Calculated properties

With r²SCAN+rVV10, we obtain for perovskite-type CaTiO3 in which barium replaces 4 of the calcium atoms and hafnium replaces 4 of the titanium atoms in 8 formula units (one quasi-random cell, stress-free, space group P1) (remark: not checked against measurements) a Ba effective coordination number of 10.5, a maximum Ba displacement from the ideal position of 0.15 Å, a mean distance between titanium and its coordinating neighbours of 1.939 Å, a shortest bond distance involving titanium of 1.795 Å, a Ti effective coordination number of 5.1 and a maximum Ti displacement from the ideal position of 0.26 Å.